Calculated properties

[r2SCAN with the RPA's correction] TiPd2 in I4/mmm, neutral Pd vacancy: formation energy of a neutral Pd vacancy including the random phase approximation correction = 1.94 eV
[r2SCAN with the RPA's correction] SrPd5 in P6/mmm, neutral Pd vacancy: formation energy of a neutral Pd vacancy including the random phase approximation correction = 1.02 eV
[r2SCAN with the RPA's correction] CsCl-type CaPd in Pm-3m, neutral Pd vacancy: formation energy of a neutral Pd vacancy including the random phase approximation correction = 1.25 eV
[r2SCAN with the RPA's correction] L10 PdZn in P4/mmm, neutral Pd vacancy: formation energy of a neutral Pd vacancy including the random phase approximation correction = 1.87 eV
[r2SCAN with the RPA's correction] SrPd₃In₂ in P6/mmm, No. 191, Va_Pd×: formation energy of a neutral Pd vacancy including the random phase approximation correction = 1.62 eV
[r2SCAN with the RPA's correction] MgPd₂Au in I4/mmm, No. 139, Va_Pd×: formation energy of a neutral Pd vacancy including the random phase approximation correction = 1.41 eV